First-principles data

Q: What does r2SCAN meta-GGA give for an In atom (bonded to 5 O and 1 H; to 6 O without the defect; 1.92 Å from the defect) at an O vacancy holding two H (charge 0; as two H on metals; the missing O was bonded to 2 In and 1 Zn; nearest metals In at 2.0 Å, In at 2.1 Å, Zn at 2.2 Å, Ga at 2.9 Å and Zn at 3.3 Å) in amorphous InGaZnO$_4$ quenched at 3 K/ps (remark: not checked against measurements; a learned potential made the glass; with the core hole its sign may differ)?
A: The initial-state In 1s core-level binding energy shift relative to the In average in the defect-free film is 0.58 eV and the initial-state chemical shift of the In 1s XPS binding energy from the same atom's defect-free value is 0.48 eV.

Task: estimate the rev-vdW-DF2 result for breakdown of CH$_2$CH already adsorbed on Al/Ir-terminated IrAl(110) into CH$_2$* and CH*.
Answer: TS bond distance of the cleaving C–C bond 2.37 Å, transition-state imaginary-mode wavenumber with immobile slab atoms, sign dropped 107 cm⁻¹, Q$_{ads}$^TS (Bader, net) -1.16 e and zero-point energy correction to the forward activation energy -0.10 eV

Task: estimate the r2SCAN ΔSCF on r2SCAN+rVV10 geometries result for an N atom (in C2H6N; bonded to 2 C, and to 2 Ru of the surface) of the adsorbed product of the step Hf(NMe2)4 → Hf(NMe2)3* + NMe2* on uncovered (0001) face of ruthenium (coverage 0.99 per nm²) (remark: not checked against measurements; the product may have lower forms).
Answer: N 1s XPS chemical shift vs. N bonded to 2 C and Hf in tetrakis(dimethylamido)hafnium vapor with the work function of the adsorbate-free surface added 0.52 eV, initial-state N 1s binding-energy shift vs. N bound to 2 C and Hf in gas-phase TDMAH, after adding the adsorbate-free substrate's work function 3.20 eV and final-state (screening) part of the N 1s shift (relative to N bonded to 2 C and Hf in gaseous Hf(NMe2)4, after adding the adsorbate-free surface's work function) -2.68 eV

Task: estimate the PBE0-D3(BJ)/SMD//B3LYP-D4 result for the aqueous cleavage of the In-O bond of In(OH)2(H2O)-OZn(OH)(H2O)2 (a cluster model of an oxide of In, Ga, Zn or Sn, such as IGZO or ITO) by oxalic acid (3 further explicit waters, etchant at 1 mol/L, a path on which the metal first binds the new group) (remark: this method missed its lab check; the metal has fewer neighbors than in many solids, so may react far more easily than its film; the metal may hold too few waters; ωB97M-V's barriers on metals are below measured ones; forms with a further bridge, which can be much lower, were left out).
Answer: free energy of activation ΔG$_{act}$ (25 °C, max. rise from reactants or any prior minimum) 36.6 kJ mol⁻¹ and base-10 logarithm of the per-bond Eyring rate in s⁻¹ at 25 °C and an etchant concentration of 1 mol L⁻¹ 6.4

Q: What does B2GP-PLYP-D3(BJ)//ωB97X-D3(BJ) give for the gas-phase dissociation Ti(CH2SiMe3)Cl3 → TiCl3 + CH2SiMe3 (remark: not checked against measurements)?
A: The BDE(0 K) is 2.59 eV.

Task: estimate the PBEsol + Boltzmann transport with a constant mean free path result for Lu$_3$Ge$_4$ (lutetium germanide) in Cmcm (r2SCAN structure, axes a < b < c) (remark: the same calculation in r2SCAN missed its lab check).
Answer: ordinary R$_H$ (B ∥ a, B → 0, 295 K) 0.943 ×10⁻¹⁰ m³/C, weak-field ordinary Hall coefficient at 295 K with the magnetic field along the b axis 9.41 ×10⁻¹⁰ m³/C, low-field ordinary Hall coeff. (295 K, B ∥ c, n-type negative) 5.57 ×10⁻¹⁰ m³/C and ordinary R$_H$ at 295 K (low-field limit, directional average, negative if electron-like) 5.31 ×10⁻¹⁰ m³/C

Task: estimate the PBE0-D3(BJ) result for gaseous Ti(NMe2)4(AsH3).
Answer: electric dipole moment 0.34 D, energy of the highest-lying occupied molecular orbital -5.77 eV, computed E$_{LUMO}$ − E$_{HOMO}$ 5.32 eV, ZPE 917.3 kJ mol⁻¹, standard molar entropy S°_m(298 K) 702 J/(mol K) and harmonic wavenumber of the most intense infrared absorption 992 cm⁻¹

Q: What does ωB97M-V//ωB97X-D3(BJ) give for the gas-phase reaction MoO2Br2 + SiH3OSiOSiH3 → MoO2(SiBr(OSiH3)2)Br (second reactant: a molecular model of a twofold Si, which is a silylene; surface modeled: silica)?
A: The κ$_{Eckart}$ (highest TS, 100 °C) is 1, the κ$_{Eckart}$ (highest TS, 200 °C) is 1, the κ$_{Eckart}$ (highest TS, 300 °C) is 1 and the κ$_{Eckart}$ (highest TS, 400 °C) is 1.